Calculations on InP doped with cadmium to a concentration of 1×10¹⁵ cm⁻³ at a strain of +0.35% with VASP (PBEsol) yield an impurity binding energy of 39.3 meV, an RMS radius of 2.70 nm and an impurity freeze-out temperature of 73.5 K.
With VASP (r2SCAN), we obtain for GaAs with 1×10¹³ cm⁻³ Ge at −0.31% strain an impurity binding energy of 28.3 meV, an RMS radius of 3.53 nm and an impurity freeze-out temperature of 36.0 K.